DFT results

Within PBEsol+SOC, tetragonal NaAlSnO₄ [I4̄] is found to have a calculated smallest direct gap of 3.189 eV.